According to optB86b-vdW, an AbA-BcB-stacked parallel H-MoTe$_2$ bilayer (biaxially strained by +2%, stacking written from the bottom layer up, anion sites capitalized) (remark: not checked against measurements; sensitive to the choice of valence shells) has a van der Waals gap (distance between facing atomic planes) of 3.389 Å.